Calculated properties

| Crystal | Symmetry | Case | Functional | Result |
|---|---|---|---|---|
| Mg3Sn2ZnO6 | Pm | neutral vacant oxygen site (next to 4 Mg), periodic cell with 24 atoms | rVV10 | calculated widest band gap in the vicinity of the Fermi level 0.752 eV; calculated energy gap between occupied and unoccupied states 0.752 eV |
| ScCu5 | P6/mmm | - | DFT-r2SCAN | ΔH_f -0.1 eV per atom |